[ωB97M-V//ωB97X-D3(BJ)] abstraction reaction Nb(CH3)3Cl2 + Cl → Nb(CH2)(CH3)2Cl2 + HCl in the gas phase (remark: this method missed its lab check on activation energies): activation enthalpy at 298 K (from separated reactants, doublet path) = -15.2 kJ/mol
[ωB97M-V//ωB97X-D3(BJ)] vapor-phase exchange reaction [Al(N(CH3)2)3] + Si2H6 → [AlH(N(CH3)2)2] + CH3N(CH3)SiH2SiH3 (remark: not checked against measurements; the saddle lies below the separated products): activation enthalpy at 298 K (from separated reactants, singlet path) = 13.3 kJ/mol
[PBE0-D3(BJ)//ωB97X-D3(BJ)] homogeneous gas-phase protolytic reaction between Ti(NH2)I3 and NH3 producing Ti(NH2)2I2 and HI (remark: the same calculation in ωB97M-V missed its lab check on activation energies; the saddle lies below the separated products): activation enthalpy at 298 K (from separated reactants, singlet path) = 37.4 kJ/mol